Simulation summary

gaseous PI2⁺, cation of: phosphorus diiodide by ωB97M-V//ωB97X-D3(BJ) → 2S+1 (ground state) 1
gaseous AlF(NMe2)2 by ωB97M-V//r2SCAN+rVV10 (remark: only r2SCAN+rVV10 has a lab check's verdict) → ΔE_dim per dimer, negative when the dimer is bound -2.69 eV
gaseous Ru(iPrCp), name: (isopropylcyclopentadienyl)ruthenium by ωB97M-V//ωB97X-D3(BJ) (remark: not checked against measurements; a ground state's spin is unsure) → EA (adiabatic) 0.40 eV, E(neutral) − E(anion) at the anion's equilibrium geometry 0.36 eV
gas-phase dissociation TaCl(OEt) → Ta(OEt) + Cl by B2GP-PLYP-D3(BJ)//ωB97X-D3(BJ) (remark: not checked against measurements; a ground state's spin is unsure; spin-contaminated) → bond dissociation energy D_0 5.48 eV
product complex for the gas-phase ligand-exchange reaction Al(CH3)2Cl + Si2H6 → AlH(CH3)Cl + CH3SiH2SiH3, spin-zero state by ωB97X-D3(BJ) → Al-C bond length (bond that breaks during the reaction) 3.96 Å, aluminum-carbon bond order from Mayer analysis for the bond that the reaction breaks 0.00, Si-H bond length (bond that breaks during the reaction) 3.72 Å, silicon-hydrogen bond order from Mayer analysis for the bond that the reaction breaks 0.00, aluminum–hydrogen distance for the bond that the reaction forms 1.58 Å, Mayer bond order of the Al–H bond formed in the reaction 0.96
elementary step CH3C(O)2CHC(CH3)O* + * → CH3C(CH)O* + CH3C(O)O* on Co(0001) by r2SCAN+rVV10//rev-vdW-DF2 (remark: the same calculation in rev-vdW-DF2 missed its lab check) → activation energy from the adsorbed reactant 0.59 eV
α-Al2O3 [R-3c], interstitial carbon, net magnetization 0 μB (q = +4), 1 μB (q = +3), metastable geometry for q = +4 by DD-r2SCAN (remark: the same atoms are lower as another defect; an unsure charge correction; such values missed their lab check) → Franck–Condon relaxation energy in charge state +4 after a vertical transition from charge state +3 2.28 eV, Huang–Rhys factor in charge state +4, starting from the geometry of charge state +3 30, 1D effective phonon energy ħΩ, charge +4, +4/+3 CCD 72 meV, Franck–Condon relaxation energy in charge state +3 after a vertical transition from charge state +4 2.48 eV, Huang–Rhys factor in charge state +3, starting from the geometry of charge state +4 30, 1D effective phonon energy ħΩ, charge +3, +4/+3 CCD 80 meV
e + ScCl2(SH) → SH + ScCl2+ + 2e (dissociative ionization, gas phase) by B2GP-PLYP-D3(BJ)//ωB97X-D3(BJ) (remark: not checked against measurements) → 0 K thermochemical threshold energy 11.12 eV
Si(001)-(2×1):H surface with SB steps of the nonrebonded type, bare only at the reaction site, reaction SiH2(g) → SiH2* (addition to dangling bonds; the Si atom bridges the two sites) at two neighbouring atoms of a step's edge (bare Si and bare Si), periodic surface cell, 4.73 nm² by r2SCAN+rVV10 (remark: this method missed its lab check on barriers; a barrierless path may exist; a spin crossing wasn't calculated; a structure isn't fully relaxed) → relative energy of the transition state (zero = separated reactants) -2.65 eV
gaseous Ta(N(CH3)2)I4 by ωB97X-D3(BJ) → dipole moment μ 4.32 D
4H-SiC, arsenic replacing silicon, 4H structure, k site of the Si sublattice, defect charge +1, 1e20 defects per cm³, phonon-carrier scattering excluded, isotropic average by PBEsol (partly with r2SCAN force constants) + T-matrix and Boltzmann transport (remark: the same calculation in r2SCAN missed its lab check on dopants that give free carriers) → lattice thermal conductivity at 300 K with defect scattering from the mass difference only 217 W m-1 K-1
the reaction CH3N(CH3)CH2C(CH3)(O)O* → CH3N(CH3)CH2C(CH3)O* + O* on Cu(111) by RPBE//rev-vdW-DF2 → activation energy from the adsorbed reactant 0.27 eV
amorphous InGaZnO4 cooled from the melt at 270 K/ps, O atom (bonded to 1 In, 1 Ga and 2 Zn at 1.93 to 2.19 Å), sample 6, generated by quenching, no defect introduced by HSE06 on r2SCAN geometries (remark: such values missed their lab check; a learned potential made the glass) → C_Q(¹⁷O) -3.06 MHz
LuB2C2 [P4/mbm], at the r2SCAN equilibrium geometry by r2SCAN + Boltzmann transport with a constant mean free path (remark: not checked against measurements) → transverse orbital magnetoresistance Δρ/ρ at Bλ = 100 T nm (averaged over three axes) 0.92 %, transverse orbital magnetoresistance Δρ/ρ at Bλ = 1000 T nm (averaged over three axes) 20 %, orbital Δρ/ρ (B ∥ I, three-axis average, Bℓ = 100 T nm) 0.30 %, orbital Δρ/ρ (B ∥ I, three-axis average, Bℓ = 1000 T nm) 9.3 %
A-type La2O3, vacancy-assisted diffusion of substitutional zirconium on lanthanum sites, path: the lowest for long-range travel within one plane, charge -2 by r²SCAN (remark: a rival form or path lies close; not checked against measurements) → lowest eigenvalue of the saddle-point elastic dipole tensor relative to the orientation-averaged ground state (positive for lattice expansion) 2.8 eV, intermediate principal component of the activation elastic dipole, saddle point minus orientation-averaged ground state (positive if it expands the crystal) 6.4 eV, ΔP_max, largest principal elastic dipole of the transition state after subtracting the orientation-averaged ground-state dipole (positive for dilatation of the crystal) 7.3 eV
gaseous iPrCpH⁺, doublet, cation of: 1-isopropylcyclopentadiene by ωB97X-D3(BJ) → ZPE correction 4.857 eV
bulk Mo [Im-3m], etch reaction Mo(s) + Hacac(g) → Mo(acac)(g) + 0.5 H2(g) by RPBE//r2SCAN+rVV10 (remark: only r2SCAN+rVV10 has a lab check's verdict; another spin state is close in energy) → energy of the overall reaction per atom removed 4.39 eV
interstitial F at the Σ7 (321)[-111] symmetric tilt grain boundary in CsCl-type RuAl, one solute atom per 1.00 nm² by r²SCAN (remark: not checked against measurements; the host has moments that may be an artifact) → Rice-Wang change in work of separation per solute atom, solute left in its as-cleaved position (negative if embrittling) -2.41 eV, ΔW_sep (solute at its as-cleaved surface site) -0.39 J m-2, interstitial free-surface segregation energy relative to bulk RuAl, solute left where the cleavage places it (negative when bound) -4.60 eV
a-TiO2 (4.1 OH/nm²), reaction O-H* + Ti(NMe2)4 → O-Ti(NMe2)3* + HNMe2 (Ti(NMe2)4 = tetrakis(dimethylamido)titanium) at a full inhibitor layer of bis(dimethylamino)dimethylsilane (bound by SiMe2(NMe2)2 + H* → SiC4H12N* + C2H7N; 2.0 per nm²), at a gas pressure of 10 Pa, in a 1.46 nm² simulation cell by transition-state theory on rev-vdW-DF2//r2SCAN+rVV10 (remark: not checked against measurements; one patch of a glass that a learned potential made; with estimated vibrations) → log10(net TOF / s⁻¹) at 150 °C, without competing reactions -5.1, log10(net TOF / s⁻¹) at 250 °C, without competing reactions -5.3, log10(net TOF / s⁻¹) at 350 °C, without competing reactions -5.4
wurtzite AlN with 16.7% Be and 16.7% Sn on the cation sublattice, cell and ions relaxed to zero stress, single Al32Be8Sn8N48 SQS cell by r2SCAN+rVV10 → mean Al charge state from Bader partitioning, positive for electron loss 2.49 e, mean Be charge state from Bader partitioning, positive for electron loss 1.73 e, mean Sn charge state from Bader partitioning, positive for electron loss 2.03 e, mean N charge state from Bader partitioning, positive for electron loss -2.29 e
bare (111)-oriented Cu2O surface, ordered monolayer of the sulfonic acid C10H5F17O3S (R-SO3H → RSO3* + H*, R = 1H,1H,2H,2H-perfluorodecyl, H* on a surface anion), surface density 1.61 molecules per nm², 1 in each cell by rev-vdW-DF2 (remark: a non-stoichiometric surface may be more stable; includes a rearrangement of the surface) → tail gauche bond count 0 per cell, mean number of adsorbate–substrate bonds 1 per molecule, adsorbate–surface O–Cu bond length 1.86 Å
clean (100)-oriented TiN surface, reaction Mo(PhEt)2 → Mo(PhEt)* + PhEt* (Mo(PhEt)2 = bis(ethylbenzene)molybdenum) at a full inhibitor layer of trimethoxy(propyl)silane (bound by Si(nPr)(OMe)3 → SiC5H13O2* + CH3O*; 1.7 per nm²), less one molecule per cell,, simulation cell cross-section 1.78 nm² by optB88-vdW//r2SCAN+rVV10 (remark: not checked against measurements; a spectator ligand has slipped on or left its metal; an unconfirmed saddle; its electronic state is in doubt) → ΔETS (vs. separated reactants) 0.91 eV, activation energy from the adsorbed state 2.08 eV, transition-state destabilization by the inhibitor (positive if raised), inhibited minus uninhibited surface at their respective best sites 1.07 eV
gas-phase reaction of Ta((CH3)3CN)(N(CH3)2)3 with N2H4 to form the addition product Ta((CH3)3CNH)(N(CH3)2)3(NH2NH) by ωB97X-D3(BJ) → d(H–N) of the broken bond in the product 2.35 Å, Mayer bond order of the broken H-N bond in the product 0.00, r_Ta–N (new bond, product geometry) 2.09 Å, Mayer's bond order for the new tantalum-nitrogen bond in the reaction product 1.35, r_H–N (new bond, product geometry) 1.01 Å, Mayer's bond order for the new hydrogen-nitrogen bond in the reaction product 0.93
amorphous Si3N4 with 4.3 NH2 and 4.3 NH per 100 Å² of surface, reaction N-H* + Ru(EtCp)(dmpd) → N-Ru(dmpd)* + EtCpH (Ru(EtCp)(dmpd) = (2,4-dimethylpentadienyl)(ethylcyclopentadienyl)ruthenium), simulation cell cross-section 1.16 nm² by rev-vdW-DF2//r2SCAN+rVV10 (remark: not checked against measurements; its edge-sharing tetrahedra may be unusually reactive; one patch of a glass that a learned potential made; the slab has a lower form) → energy of the adsorbed products relative to the separated reactants 0.68 eV, ΔE, separated reactants → separated products 1.48 eV, ΔE_des (gaseous product) 0.80 eV
a-SiO2 (4.1 OH/nm²), tricarbonyl(trimethylenemethane)ruthenium adsorbed on a full inhibitor layer of (tert-butyl)(dimethylamino)dimethylsilane (bound by SiMe2(tBu)(NMe2) + H* → SiC6H15* + C2H7N; 2.1 per nm²), simulation cell cross-section 1.45 nm² by transition-state theory on HSE06-D3(BJ)//r2SCAN+rVV10 (remark: not checked against measurements; one patch of a glass that a learned potential made; the slab has a lower form; with estimated vibrations) → Arrhenius activation energy of molecular desorption at 250 °C 0.57 eV, log10 of the molecular desorption rate constant in s⁻¹ at 150 °C 10.7, log10 of the molecular desorption rate constant in s⁻¹ at 250 °C 12.0, log10 of the molecular desorption rate constant in s⁻¹ at 350 °C 12.9
H⁺ release from aqueous [Sn(OH)3(H2O)3]⁺ to form dissolved [Sn(OH)4(H2O)2] by ωB97M-V/SMD//B3LYP-D4 with no outer waters and a literature proton hydration energy (remark: this method missed its lab check; the method's mean absolute error on like measurements is 4.1 log units) → pK_a at 25 °C -1.3, standard reaction free energy ΔG° at 25 °C -7.2 kJ/mol
electron-impact cracking of ICN gas to CI⁺ + N + 2e⁻, parent molecule: cyanogen iodide by B2GP-PLYP-D3(BJ)//ωB97X-D3(BJ) (remark: this method's mean absolute error is over its lab check's limit) → 0 K thermochemical threshold energy 16.78 eV
TaN [Fm-3m], Si randomly substituted for Ta, concentration 24% on the tantalum sublattice, 12.0 per 100 sites overall, frozen ions, orientationally averaged by LDA + Kubo-Greenwood on PBEsol geometries (remark: not checked against measurements; the perfect host distorts too; part may come from the host's own distortion; many defects may have changed form on relaxing) → ρ_res 210 micro-ohm cm, concentration-normalised residual resistivity of the defects 17 μΩ cm per % of sites
amorphous InGaZnO_x (In/Ga/Zn molar ratio 1/2/1), In atom (neighbours O at 2.07, 2.14, 2.14, 2.21 and 2.31 Å; nearest metal Ga at 2.96 Å; 5.26 Å from the defect) at an O vacancy (charge +1; the missing O was bonded to 1 In, 2 Ga and 1 Zn; nearest metals Ga at 1.8 Å, In at 1.9 Å, Ga at 2.1 Å, Zn at 2.5 Å and Zn at 3.5 Å) by HSE06 on r2SCAN geometries (remark: not checked against measurements; a learned potential made the glass; this method's Ga and In couplings were 30 to 70% too small in two measured radicals; the isotropic part lacks core polarization; this form is never the stable one in HSE06) → ¹¹⁵In isotropic hyperfine coupling constant 104 MHz, weakest principal hyperfine coupling to the indium-115 nucleus 101 MHz, ¹¹⁵In A-tensor principal value (middle by absolute value) 101 MHz, ¹¹⁵In hyperfine coupling tensor principal component (largest in magnitude) 109 MHz
NO adlayer on the W(110) surface, cell cross-section 1.14 nm^2 by optB88-vdW//rev-vdW-DF2 → integral adsorption energy per adsorbate at 7.0 nm⁻² (negative if bound) -3.55 eV, integral adsorption energy per adsorbate at 8.8 nm⁻² (negative if bound) -3.22 eV, integral adsorption energy per adsorbate at 10.5 nm⁻² (negative if bound) -2.92 eV, integral adsorption energy per adsorbate at 14.1 nm⁻² (negative if bound) -2.57 eV, integral adsorption energy per adsorbate at 15.8 nm⁻² (negative if bound) -2.28 eV
N dangling bond (backed by two Si) near the interface of Si3N4 on the polar faces of GaN, 2.4 Å into the amorphous Si3N4 from interface 2, the N face, (000-1), of GaN against Si3N4, total charge 0, reaction: N-H + H′2 → N-H′ + HH′ by r²SCAN (remark: one path at one site in one model; an end point may not be fully relaxed; more than one step, with one saddle converged; not checked against measurements) → reverse reaction barrier 1.14 eV
gas-phase reaction TiCp(NMe2)3 + HF → TiF(NMe2)3 + CpH by ωB97M-V//PBE0-D3(BJ) (remark: not checked against measurements; the barrier from the reactants' complex may be much higher) → ΔH^‡ at 298 K for one step, referenced to isolated reactants 44.4 kJ/mol, single-step Gibbs energy of the transition state relative to separated reactants at 298 K and 1 bar 89 kJ/mol, single-step Gibbs energy of the transition state relative to separated reactants at 500 K and 1 bar 120 kJ/mol, single-step Gibbs energy of the transition state relative to separated reactants at 700 K and 1 bar 151 kJ/mol